monoclinic Sc5AlN6 [P2/m, no. 10], selenium replacing nitrogen (site 3 of 4), 1 of 12 replaced / DFT-PBE (remark: doubtful: it includes the strain energy of another functional's geometry) / substitutional energy 3.25 eV
rhombohedral ScInGa2O6 [R3, no. 146], cadmium replacing gallium (site 1 of 2), 1 of 8 replaced / optB88-vdW (remark: doubtful: it includes the strain energy of another functional's geometry) / substitutional energy 3.54 eV
rhombohedral AlInGa2S6 [R3, no. 146], germanium replacing gallium (site 1 of 2), 1 of 6 replaced / PBE+D3(BJ) (remark: doubtful: it includes the strain energy of another functional's geometry) / substitutional energy 1.24 eV
Be24HfMn [C2/m], Zn substituting for Be (site 5 of 10), 1 in 24 / MACE-MPA-0 (machine-learned potential) / substitutional energy 0.50 eV